DFT results

Compound; Case; Theory; Remark; Result
the reaction CH3CHCH* → CH3CCH* + H* on Ir(100); -; optB88-vdW//rev-vdW-DF2; not checked against measurements; ΔEr (each adsorbed species calculated separately) -0.96 eV
elementary step Si(CH3)3(OC(CH3)(CHC(CH3)(O)))* → Si(CH3)3* + acac* over Ni(111); acac: acetylacetonate; optB88-vdW//rev-vdW-DF2; not checked against measurements; ΔEr (each adsorbed species calculated separately) 0.30 eV
the reaction Zr(CH3)Cl3* + H* → ZrCl3* + CH4* on Al-terminated D023-ZrAl3(110); -; optB88-vdW//rev-vdW-DF2; this method puts whole depositions too far uphill; ΔEr (each adsorbed species calculated separately) 0.35 eV
non-crystalline Ga2O3; reaction Ga-O + NH3 → Ga-NH2 + H-O of one molecule with one Ga-O bond, typical-bond average, N = 3; PBE0-D3(BJ) on r2SCAN+rVV10 geometries; "the same calculation in r2SCAN+rVV10 missed its lab check on reaction energies; a learned potential made the glass; the search is unsure in glasses with a metal; at some sites the attacked bond doesn't fully break; at some sites it includes a lasting rearrangement of the glass"; ΔE_rxn (vs. free molecule + empty glass, negative = favourable) 1.11 eV
Hf(NH)I3* → HfNI3* + H* on Hf/N-terminated HfN(100); -; r2SCAN+rVV10//rev-vdW-DF2; this method puts whole depositions too far uphill; ΔEr (each adsorbed species calculated separately) 0.14 eV
reaction Hf(CH3)2(Cp)* → Hf(CH3)2* + (Cp)* on Si-terminated HfSi(210) (axes b < c < a); -; r2SCAN+rVV10//rev-vdW-DF2; this method puts whole depositions too far uphill; ΔEr (each adsorbed species calculated separately) 0.98 eV
reaction Co(tmeda)Cl2* + Si* → Co(tmeda)Cl* + SiCl* on Si-terminated CoSi2(111); tmeda: tetramethylethylenediamine; rev-vdW-DF2; this method puts whole depositions too far uphill; ΔEr (each adsorbed species calculated separately) -0.83 eV
dissociation of adsorbed CH2CH into adsorbed C2H2 and H on Rh(100); -; rev-vdW-DF2; not checked against measurements; ΔEr (each adsorbed species calculated separately) -0.60 eV
bare Si(111)-(2×2) with adatoms and rest atoms; etch step XeF2(g) → F (on 1 Si) + XeF (on 1 Si) (XeF2 breaking its Xe-F bond), 1.54 nm² supercell; rev-vdW-DF2//r2SCAN+rVV10; not checked against measurements; reaction energy from the separated reactants to the product -3.86 eV
SiHCH3(ads) → CH3(ads) + SiH(ads) on ScSi(010) (Sc/Si termination, cell axes c < a < b); -; optB88-vdW//rev-vdW-DF2; not checked against measurements; ΔEr (each adsorbed species calculated separately) -0.35 eV
uncovered (10-10) face of ZnO in the wurtzite structure; "reaction SiH3* → SiH2* + H* (further dissociation; following SiH3(NiPr2) → SiH3* + NiPr2*; the grafted Si is bonded to one O of the surface), 1.34 nm² supercell"; rev-vdW-DF2//r2SCAN+rVV10; not checked against measurements; "ΔE_rxn -0.25 eV; reaction energy to the product, at the best site found -0.47 eV"
surface reaction CH2CC_ads → CH2_ads + C2_ads on NiAl(100), Al termination; -; RPBE//rev-vdW-DF2; not checked against measurements; ΔEr (each adsorbed species calculated separately) 0.11 eV
CH2C* → CHC* + H* on Al/Ru-terminated RuAl(110); -; r2SCAN+rVV10//rev-vdW-DF2; "not checked against measurements; the slab's lower magnetic state isn't used"; ΔEr (each adsorbed species calculated separately) -0.23 eV
chlorine transfer from cyclo[C(CH3)(SiCl2)CHCHCHCH]* to the Si-terminated ZrSi2(021) surface (axes c < a < b), giving cyclo[C(CH3)(SiCl)CHCHCHCH]* + Cl*; -; rev-vdW-DF2; not checked against measurements; ΔEr (each adsorbed species calculated separately) -0.60 eV
non-crystalline TiSi2O6; reaction Si-O + NH3 → Si-NH2 + H-O of one molecule with one Si-O bond, one site selected for a low-lying product, d(Si–O) = 1.61 Å, ∠Si–O–Ti = 159°, attacked Si with 4 O neighbors, leaving O with 1 Si and 1 Ti; r2SCAN+rVV10; "this method missed its lab check on reaction energies; a learned potential made the glass; other bonds change too; the search is unsure in glasses with a metal; includes a lasting rearrangement of the glass"; ΔE_rxn (vs. free molecule + empty glass, negative = favourable) -0.82 eV
anatase-phase TiO2(101) after fluorination, with 5.2 nm⁻² terminal F and 5.2 nm⁻² bridging F; etch step *TiF + *O + HF(g) + H2O(g) → *TiF-F + *O-H + H2O(g), where F is shared with Ti (HF splitting its H-F bond over TiF and O, with H2O as the proton's relay), at a site with one Ti that starts bonded to O at 1.86, O at 1.93, O at 1.93, O at 1.96, O at 2.00 and F at 1.98 Å, 1.16 nm² cell; rev-vdW-DF2//r2SCAN+rVV10; "not checked against measurements; the product is barely a minimum"; "adsorbed product complex energy with respect to the isolated reactants -0.11 eV; desorption energy of the gas-phase product 0.71 eV"